DFT results

Ca2BeN2 (space group P2_1/c) was studied in DD-RSH-CAM, where its calculated E_gap equals 3.44 eV.

Within HSE06 with spin-orbit coupling, wollastonite-type calcium metagermanate is found to have a calculated E_gap of 5.42 eV.